Computed values

PET-OMat-S (machine-learned potential) run on HgSnBi₂ (P4/mmm, tetragonal) (remark: without LO-TO splitting) finished: ω_max(Γ) = 78 cm^-1
MACE-MPA-0 (machine-learned potential) run on Zr₂Au₂C (R3̄m, rhombohedral) (remark: without LO-TO splitting) finished: ω_max(Γ) = 442 cm^-1
PET-OMat-S (machine-learned potential) run on CuZrP₂ (P4/nmm, tetragonal) (remark: without LO-TO splitting) finished: ω_max(Γ) = 351 cm^-1
MACE-MPA-0+D3(BJ) (machine-learned potential) run on C₃H₅ClN₂S (P2₁/c, monoclinic) (remark: doubtful: it relaxed to a cell whose proportions differ from the given one's by over 8%; without LO-TO splitting) finished: ω_max(Γ) = 3243 cm^-1
SevenNet-0 (machine-learned potential) run on Ni₃CuIn₂ (P3m1, trigonal) (remark: without LO-TO splitting) finished: ω_max(Γ) = 270 cm^-1
PBEsol run on wurtzite AlP (P63mc) (remark: without LO-TO splitting) finished: ω_max(Γ) = 434 cm^-1
PET-MAD-S 1.6 (machine-learned potential) run on TlLiHgTe₂ (I4̄m2, tetragonal) (remark: without LO-TO splitting) finished: ω_max(Γ) = 244 cm^-1
MACE-MPA-0 (machine-learned potential) run on Hg₂Cd₃Se₄Te (Imm2, orthorhombic) (remark: without LO-TO splitting) finished: ω_max(Γ) = 177 cm^-1
PBEsol run on hcp Cd (P63/mmc), at 1.5 GPa (remark: without LO-TO splitting) finished: ω_max(Γ) = 125 cm^-1
MACE-MPA-0 (machine-learned potential) run on NaZrPO₅ (C2/c, monoclinic) (remark: without LO-TO splitting) finished: ω_max(Γ) = 1038 cm^-1
PET-OMAD-S (machine-learned potential) run on Mg₅RhCu (P4/mmm, tetragonal) (remark: without LO-TO splitting) finished: ω_max(Γ) = 316 cm^-1
MACE-MPA-0 (machine-learned potential) run on Ta₃Cr₅ (P4/mmm, tetragonal) (remark: without LO-TO splitting) finished: ω_max(Γ) = 262 cm^-1